HSE06 on r2SCAN geometries gives an O atom (bonded to 1 In, 1 Ga and 2 Zn; 2.29 Å from the defect) at interstitial H (charge -1; as H on metal; nearest metals Ga at 1.6 Å, Zn at 2.1 Å, Ga at 2.6 Å, Zn at 2.7 Å and Ga at 3.1 Å) in amorphous 1:1:2 indium-gallium-zinc oxide (remark: such values missed their lab check; a learned potential made the glass; usually not the lowest form at this charge) a ¹⁷O C_Q of 1.93 MHz.
LAK on r2SCAN geometries predicts that an O atom (bonded to 2 In, 1 Ga and 1 Zn; to 2 In and 1 Ga without the defect; 3.14 Å from the defect) at an O vacancy (charge +2; the missing O was bonded to 1 Ga and 2 Zn; nearest metals Ga at 2.0 Å, Ga at 3.0 Å, Zn at 3.0 Å, Zn at 3.0 Å and Ga at 3.1 Å) in non-crystalline InGaZnO4 formed by cooling at 270 kelvin per picosecond (remark: such values missed their lab check; a learned potential made the glass; includes a lasting rearrangement of the glass) has a ¹⁷O C_Q of -2.91 MHz.
LAK on r2SCAN geometries gives an O atom (bonded to 3 In and 1 Ga; 2.73 Å from the defect) at an O vacancy (charge +2; the missing O was bonded to 3 In and 1 Ga; nearest metals Ga at 2.0 Å, In at 2.3 Å, In at 2.5 Å, In at 2.7 Å and In at 3.3 Å) in indium gallium oxide (amorphous, 1 In per 1 Ga) (remark: such values missed their lab check; a learned potential made the glass) a ¹⁷O C_Q of -1.12 MHz.
HSE06 on r2SCAN geometries predicts that an O atom (bonded to 3 Ga; 3.99 Å from the defect) at an O vacancy holding one H (charge -1; as H on metal; the missing O was bonded to 3 Ga; nearest metals Ga at 1.5 Å, Ga at 1.7 Å, Ga at 2.1 Å, Ga at 3.2 Å and Ga at 3.4 Å) in gallium zinc oxide (amorphous, 5 Ga per 1 Zn) (remark: such values missed their lab check; a learned potential made the glass; metals trap two of the electrons, and in HSE06 such forms are almost never as stable as charge +1) has a ¹⁷O C_Q of 6.02 MHz.